First-principles data

PET-OMat-S+D3(BJ) (machine-learned potential) run on C₁₀H₂Cl₂O₂S₂ in P2₁/c, monoclinic (remark: without LO-TO splitting) finished: top zone-centre optical mode = 3187 cm^-1